Computed values

compound	space group	case	theory	frequency ω at which the normalized cumulative κ_L of 100 nm grains reaches 50% [cm-1]	frequency ω at which the normalized cumulative κ_L of 100 nm grains reaches 90% [cm-1]
LuAgSe2	P212121, No. 19	at 300 kelvin	DFT (r2SCAN)	28	89